First-principles data

La2Co2O5 in C2/c was studied in DFT-r2SCAN, where its net magnetic moment equals 0.44 μB/atom.

a Ba2PrSbO6(10-10) slab in R-3 (thickness t = 3.5 Å) was studied in DFT-r2SCAN, where its net magnetic moment equals 0.20 μB/atom.

Within DFT (LDA), Co3PtAl4 in R3 is found to have a net magnetic moment of 0.00 μB/atom.

Within PBEsol+SOC, a two-dimensional crystal of RhMn3Te8 in R-3m (1-layer) is found to have a net magnetic moment of 0.69 μB/atom.